First-principles data

With rev-vdW-DF2, we obtain for the reaction Co(CH2CHCH2)(CO)3* → Co(CH2CHCH2)(CO)2* + CO* on Co/Si-terminated CoSi(100) precovered with 5.1 I per nm² (1.56 nm² cell) a r(Co···C) of the scissile bond in the transition structure of 3.29 angstrom, a magnitude of the imaginary vibrational wavenumber at the saddle point, slab kept rigid of 27 1/cm, a q_ads(TS), net Bader charge of -0.13 e and an E_ZPE(TS) − E_ZPE(IS) of 0.00 eV.